## antipolar orthorhombic (Pbca) HfO2 with La on 6.25% of the cation sites and compensating vacancies on 1.56% of the O sites, with the dopants filling adjacent cation planes in turn, normal to the polar phase's c axis, fully relaxed Hf30La2O63 supercell
r2SCAN+rVV10 results
remark: not checked against measurements
energy above the polar orthorhombic phase (Pca2_1): -16.7 meV per formula unit

## cubic gallium(III) arsenide, interstitial hydrogen atom, net charge +1 e
DFT-r2SCAN results
remark: such values missed their lab check, which had only other elements; one k-point can split like atoms by about 0.3 eV
Ga 2p initial-state CLS (binding-energy scale, perfect-crystal reference) of one atom at a distance of 1.9 Å from the defect centre: 0.70 eV
mean initial-state Ga 2p binding energy shift of 3 atoms at 3.2 Å from the defect centre, relative to the pristine crystal: 0.26 eV
mean initial-state Ga 2p binding energy shift of 4 atoms at 4.2 Å from the defect centre, relative to the pristine crystal: 0.27 eV

## pair of neutral Zr atoms in vacuum, CM-frame energies, classical scattering off the repulsive wall of the lowest electronic state found
scalar-relativistic ωB97M-V results
remark: not checked against measurements
cross section for momentum transfer at an energy of 100 eV: 4.74 Å²
cross section for momentum transfer at an energy of 300 eV: 3.07 Å²
cross section for momentum transfer at an energy of 1000 eV: 1.68 Å²
cross section for momentum transfer at an energy of 3000 eV: 0.868 Å²

## the gas-phase protolysis GeH4 + HCl → GeH3Cl + H2
transition-state theory with Eckart tunneling on r2SCAN-D4//ωB97X-D3(BJ) results
remark: the same calculation in ωB97M-V missed its lab check on rates
base-10 logarithm of the limiting high-pressure rate constant k∞ in cm³ molecule⁻¹ s⁻¹ at 100 °C: -33.1
base-10 logarithm of the limiting high-pressure rate constant k∞ in cm³ molecule⁻¹ s⁻¹ at 200 °C: -28.5
base-10 logarithm of the limiting high-pressure rate constant k∞ in cm³ molecule⁻¹ s⁻¹ at 300 °C: -25.5
base-10 logarithm of the limiting high-pressure rate constant k∞ in cm³ molecule⁻¹ s⁻¹ at 400 °C: -23.4